{"compound": "reaction Ru(CH3C(CH)CHC(CH2)CH3)(EtCp)* → Ru(EtCp)* + CH3C(CH)CHC(CH2)CH3* on Ru(0001)", "method": "harmonic transition-state theory on r2SCAN+rVV10//rev-vdW-DF2", "remark": "the same calculation in rev-vdW-DF2 missed its lab check on barriers; the barrier may be far too high, as the path may not begin at the reactant's lowest pose", "log10 of the forward rate constant in s⁻¹ at 200 °C": 9.7, "log10 of the forward rate constant in s⁻¹ at 300 °C": 10.2, "log10 of the forward rate constant in s⁻¹ at 400 °C": 10.6, "log10 of the site-normalized backward rate constant in s⁻¹ at unit coverages, 300 °C": 6.3}
{"compound": "CCC(C)O(ads) → CCO(ads) + C2(ads) on Mo(110)", "method": "harmonic transition-state theory on RPBE//rev-vdW-DF2", "log10 of the forward rate constant in s⁻¹ at 200 °C": 12.6, "log10 of the forward rate constant in s⁻¹ at 300 °C": 12.9, "log10 of the forward rate constant in s⁻¹ at 400 °C": 13.1, "log10 of the site-normalized backward rate constant in s⁻¹ at unit coverages, 300 °C": 3.0}